Simulation summary

[harmonic transition-state theory on r²SCAN+rVV10//rev-vdW-DF2] HCOOH(a) → CHOH(a) + O(a) on the Ru(0001) surface with a preadsorbed chlorine density of 5.9 atoms/nm², 1.02 nm² cell (remark: the same calculation in rev-vdW-DF2 missed its lab check on clean surfaces' barriers; any barrier to entering the layer is left out): log10 of the reactive uptake coefficient at 300 °C, excluding site blocking by the layer = -5.2
[HSE06] rutile germanium oxide (space group P4₂/mnm, no. 136), ruthenium on the germanium site, net spin 2 μB at charge 0 and 1 μB at charge -1 (remark: such values missed their lab check): ΔE_rel at q = 0, initial geometry q = -1 = 0.74 eV, Huang–Rhys factor in charge state 0, starting from the geometry of charge state -1 = 9.2, ħω_eff, charge state q = 0, along the 0/-1 configuration coordinate = 75 meV, ΔE_rel at q = -1, initial geometry q = 0 = 0.74 eV, Huang–Rhys factor in charge state -1, starting from the geometry of charge state 0 = 9.2, ħω_eff, charge state q = -1, along the 0/-1 configuration coordinate = 74 meV
[HSE06 on r²SCAN geometries] indium monophosphide (InP) (space group F4̄3m, no. 216), In_P at the P core of the 90° Shockley partial dislocation, Burgers vector 1/6⟨112⟩, line along ⟨110⟩, glide plane (111), core structure: glide set, with the double-period reconstruction, one defect per 16.7 Å of line (remark: the same calculation in r2SCAN missed its lab check in Si): dislocation binding energy for a Fermi level 0.55 eV above the valence band maximum, positive if attractive = 2.01 eV, dislocation binding energy for a Fermi level 1.35 eV above the valence band maximum, positive if attractive = 2.36 eV
[r²SCAN+rVV10] hydroxylated α-Al₂O₃(0001) surface with 15.3 nm⁻² of bridging OH, reaction O-H* + Cu(hfac)(vtms) → O-Cu(vtms)* + Hhfac (first ligand exchange; vtms = vinyltrimethylsilane), 1.37 nm² cell: length of the newly formed Cu–O bond in the product = 1.88 Å
[HSE06] a Si dangling bond (backed by three O) with added F near the interface of SiO2 on Si0.75Ge0.25(001) strained to Si, 3.6 Å into the amorphous SiO2 from interface 2 (remark: one site in one model; the site was built around H, so may be tight; a lower structure may be missing; not checked against measurements): binding energy Eb referenced to an isolated F atom, positive for a bound state, with the defect charge unchanged at 0 = 6.94 eV, Eb vs. free F atom (EF = EV of Si₀.₇₅Ge₀.₂₅, positive when bound) = 6.94 eV, E_bind(F) (isolated-atom reference, exothermic positive, EF at midgap of Si₀.₇₅Ge₀.₂₅) = 6.94 eV, binding energy with respect to free atomic fluorine for a Fermi level at the Si₀.₇₅Ge₀.₂₅ conduction-band edge (positive means favourable) = 6.94 eV
[r2SCAN] NiSi (space group Pnma), free-standing 1.11 nm thick (001) film, 16 atomic layers, both faces Si-terminated and cut 0.59 Å above the next Ni layer, with 5.9 O atoms/nm² adsorbed in an ordered layer on the top face, 300 K, current along [010], by projection on atomic spheres: G_layer/G_total (ballistic, layer 6 from the top, Ni) = 9.7 %, G_layer/G_total (ballistic, layer 7 from the top, Ni) = 9.0 %, G_layer/G_total (ballistic, layer 8 from the top, Si) = 2.4 %, G_layer/G_total (ballistic, layer 9 from the top, Si) = 2.6 %, G_layer/G_total (ballistic, layer 10 from the top, Ni) = 9.4 %, G_layer/G_total (ballistic, layer 11 from the top, Ni) = 10.5 %
[rev-vdW-DF2] bare θ-TaN(0001), ending in Ta, ordered monolayer of the carboxylic acid C9H18O2 (R-COOH → RCOO* + ½ H2, R = octyl), 4.48 molecules per nm², 1 per cell (remark: a carboxylate has bent over, and binds through its carbon too): number of gauche dihedrals in the tail chains = 0 per cell, mean number of adsorbate–substrate bonds = 9 per molecule, average O–Ta bond length (molecule–surface) = 2.29 Å, average C–Ta bond length (molecule–surface) = 2.49 Å
[PBEsol on rescaled r²SCAN geometries] titanium(IV) carbide (TiC) (space group Fm3̄m, no. 225), chlorine trapped by the titanium vacancy, Cl next to 5 Ti and 6 C, host C displaced off the lattice sites, including the vacancy's formation, Cl taken from Cl2 gas, removed Ti referred to the pure element (remark: not checked against measurements): dissolution energy neglecting zero-point vibrations = 5.26 eV, energy of dissolution (r2SCAN ZPVE included) = 5.31 eV
[HSE06] ordered Hf₀.₅Zr₀.₅O₂ (space group Pc, no. 7), scandium on the hafnium site, polar orthorhombic phase, Hf and Zr in alternate (001) planes, charge +1, spin 1, about C1 symmetry, nucleus: O with 2 Zr at 2.06 to 2.14 Å and 1 Hf at 2.15 Å, 2.68 Å from the atom with the most spin (remark: a lower, rearranged state exists): p contribution to the site's PAW-sphere spin magnetisation = 0.036 electrons
[r²SCAN+rVV10] Mo(110) with no preadsorbed species, band of the C-C stretch of CH3 bonded to C (mixed with the rock of CH2 bonded to C and Ru; the higher in wavenumber of 2 such; one mode per cell) at the reacting site after the step Ru(dmbd)(CO)3 → Ru(dmbd)(CO)2* + CO* (dmbd = 2,3-dimethylbutadiene), 1.1 nm² cell (remark: such values missed their lab check in r2SCAN+rVV10; the product may have lower forms): harmonic normal-mode frequency = 915 1/cm, ω_harm (D in place of H) = 758 1/cm
[r²SCAN+rVV10] vitreous As₂Se₃, reaction Se-Se + HF → Se-F + H-Se of one molecule with one Se-Se bond, at one 2.33 Å bond picked as typical, with the attacked Se bonded to 1 Se and 1 As, and the leaving Se to 1 Se and 1 As at an angle of 103° to the bond (remark: not checked against measurements; a learned potential made the glass): initial-state energy (molecule next to the bond) referenced to the free gas and the bare glass = -0.52 eV
[optB88-vdW//rev-vdW-DF2] elementary step SiH₃Cl* → SiH₂Cl* + H* on TaSi₂(101̄2) (Si termination) with CH₃O pre-adsorbed at 7.9 per nm², 1.53 nm² cell (remark: the same calculation in rev-vdW-DF2 missed its lab check on clean surfaces' barriers; the surface itself rearranges; an adsorbed state may be short-lived; it may split as it lands; the layer has a lower arrangement that the search missed; the saddle has no imaginary mode on a rigid slab; the search may have missed a lower arrangement of the layer; may include a further rebuilding of the surface; the saddle is mainly another motion than the bond's breaking): ETS − EIS, with the adsorbed reactant as initial state = 0.22 eV